According to PBEsol ΔSCF on r2SCAN+rVV10 geometries, a C atom (in C2H5Cl3Mo; bonded to 2 H, C and Mo) of the adsorbed product of the step O-MoCl4* + BEt3 → O-MoEtCl3* + BEt2Cl (earlier: MoCl5 binds at O-H and loses Cl as HCl) on α-cristobalite SiO2(101) with 4.9 single silanols per nm² (coverage 0.61 per nm²) (remark: its lab check passed, but had no case like this; the product may have lower forms) has a C 1s core-electron binding energy (CEBE) from the adsorbate-free substrate's vacuum level on a scale anchored to one measured line of 289.89 eV.